Relaxed structures from a DFT study of Ca on Y's site next to Ca on Y's site in Y2O3 (Ia-3); on the Y site with 6 O at a mean 2.28 Å and the Y site with 6 O at a mean 2.28 Å

They can include metastable forms, forms that only their symmetry keeps from distorting, and reference structures, such as a clean host or a free molecule. Many lattices were held, and may come from another functional. Learned potentials proposed many of the starting structures, and made any amorphous part.

A supercell with the defect (2 Ca, 96 O and 62 Y atoms, charge -1, net moment 1 μB), relaxed in HSE06:
160
Lattice="0 -10.6089 -10.6089 -10.6089 10.6089 0 10.6089 0 -10.6089" pbc="T T T"
O 6.794 -6.69 -20.173
O 9.493 -9.059 -19.793
O 1.445 -1.122 -19.682
Y 7.607 -5.314 -18.573
Y -2.302 0.002 -18.58
Y 5.321 -2.656 -18.197
Y -0.009 2.643 -18.231
O 9.227 -6.355 -17.411
O 3.926 -4.261 -17.407
O 1.382 1.042 -17.402
O 6.346 -6.799 -17.295
O 1.046 -3.82 -17.291
O -1.036 -1.49 -17.273
O 6.8 -3.927 -16.96
O 3.822 -1.382 -16.946
O -1.482 1.38 -16.936
Y 5.305 -10.596 -15.915
Y 7.96 -7.613 -15.918
Y 5.303 -5.304 -15.915
Y 2.648 -3.001 -15.917
Y -2.653 -2.296 -15.911
Y -0.003 0.002 -15.914
Y 5.304 0.004 -15.908
Y 2.652 2.303 -15.916
O 3.814 -6.663 -14.877
O -1.488 -3.915 -14.869
O 9.107 -3.943 -14.897
O 1.492 -1.379 -14.866
O -3.793 1.383 -14.868
O 3.977 -9.507 -14.476
O 4.264 -3.809 -14.537
O -4.268 -1.485 -14.526
O 6.341 -1.494 -14.54
O 1.047 1.494 -14.53
O -1.044 3.811 -14.536
O 6.693 -6.34 -14.429
O 1.382 -4.253 -14.425
O -1.382 -1.041 -14.414
O 3.92 1.042 -14.424
Y 5.304 -7.95 -13.617
Y -0.001 -2.652 -13.611
Y -2.297 -5.306 -13.259
Y 3.001 -5.3 -13.259
Y -3.005 0.001 -13.261
Y 2.303 -0.002 -13.262
Y 7.616 0.011 -13.253
Y -2.309 5.3 -13.266
Y 0.019 -7.989 -12.908
Y 5.311 -2.651 -12.914
Y -5.322 -2.65 -12.903
Y 0 2.652 -12.914
O 1.383 -6.31 -12.096
O -3.924 -4.257 -12.097
O 6.697 -4.262 -12.103
O 3.919 -1.05 -12.105
O -1.383 1.049 -12.098
O 1.379 4.254 -12.102
O 4.267 -6.787 -11.995
O -1.047 -3.802 -11.988
O 1.043 -1.488 -11.99
O -6.716 -1.107 -12.028
O -4.262 1.493 -11.991
O 6.319 1.482 -11.993
O 4.256 3.804 -11.993
O -1.012 6.831 -12
O 1.494 -9.166 -11.66
O 3.823 -3.92 -11.652
O -3.824 -1.376 -11.652
O 6.791 -1.383 -11.656
O 1.485 1.379 -11.655
O -1.494 3.934 -11.659
O -1.493 -6.665 -11.644
Ca 0.006 -10.536 -10.562
Y 2.634 -7.622 -10.63
Y 0 -5.309 -10.613
Y -2.659 -3 -10.61
Y 2.652 -2.305 -10.61
Y -5.318 0.01 -10.615
Y -0.001 -0.001 -10.61
Y 5.305 -0.002 -10.613
Y -2.655 2.304 -10.608
Y 7.97 2.296 -10.622
Y 2.651 2.997 -10.608
Y -5.303 5.304 -10.609
Y 0.008 5.308 -10.608
Y -2.64 7.627 -10.595
Y -7.864 -2.348 -10.505
O 1.492 -3.918 -9.564
O -1.492 -1.377 -9.57
O -6.789 1.382 -9.553
O 3.805 1.375 -9.575
O -3.811 3.924 -9.565
O 1.499 6.654 -9.557
O -1.528 9.197 -9.503
O 1.046 -6.785 -9.226
O -4.265 -3.823 -9.226
O -6.288 -1.48 -9.191
O 4.256 -1.498 -9.229
O -1.044 1.492 -9.231
O 1.04 3.805 -9.232
O -4.258 6.796 -9.227
O -1.386 -4.254 -9.116
O 1.378 -1.044 -9.126
O -3.92 1.049 -9.122
O 6.664 1.03 -9.125
O -6.672 4.27 -9.113
O 3.923 4.253 -9.122
O -1.377 6.327 -9.132
Y -0.002 -2.651 -8.306
Y 5.306 2.642 -8.314
Y -5.307 2.655 -8.305
Y 0 7.973 -8.309
Y 2.309 -5.305 -7.966
Y -7.609 -0.004 -7.95
Y -2.299 0.005 -7.956
Y 3.002 -0.001 -7.959
Y -2.998 5.306 -7.958
Y 2.3 5.293 -7.95
Y -0.001 2.649 -7.603
Y -5.3 7.96 -7.606
O -3.918 -1.038 -6.79
O 1.382 1.038 -6.812
O -1.381 4.261 -6.794
O -6.682 6.351 -6.793
O -3.923 9.562 -6.791
O 1.041 -3.819 -6.691
O -1.047 -1.488 -6.692
O -6.344 1.497 -6.676
O 4.263 1.483 -6.71
O -4.259 3.819 -6.682
O -1.494 1.384 -6.353
O -9.11 3.922 -6.355
O 1.485 3.925 -6.356
O 3.812 -1.38 -6.345
O -3.812 6.686 -6.345
Y -2.661 -2.29 -5.317
Y 0.017 0.013 -5.282
Y 2.655 2.306 -5.305
Y -2.647 3.005 -5.296
Y -10.602 5.277 -5.33
Y -5.304 5.306 -5.303
Y -0.001 5.302 -5.299
Y -7.96 7.61 -5.301
O 1.439 -1.431 -4.262
O -3.818 1.384 -4.263
O -6.795 3.923 -4.261
O 1.015 1.552 -3.992
O -1.057 3.835 -3.925
O -6.356 6.791 -3.916
O -1.399 -1.056 -3.833
O -3.929 4.264 -3.809
O -9.232 6.305 -3.843
Y -0.033 -2.701 -3.111
Y -5.305 2.648 -3.003
Ca 2.371 0.087 -2.687
Y -7.608 5.298 -2.651
O -1.424 1.096 -1.539
O -9.579 8.881 -1.327
O -6.778 6.651 -1.026
Y -5.291 5.284 -0.006
